First-principles data

Q: What does PBEsol on HSE06 geometries give for a titanium atom occupying an aluminum lattice site next to a magnesium atom occupying an aluminum lattice site in 2H-AlN (charge -1, spin 1/2, about Cs symmetry, nucleus: Al with 4 N at 1.87 to 1.91 Å, 3.18 Å from the atom with the most spin, mean of 2 alike) (remark: the isotropic part lacks core polarization)?
A: The ²⁷Al isotropic hyperfine coupling constant is 11.4 MHz and the b(²⁷Al) = (A∥ − A_iso)/2 is 1.18 MHz.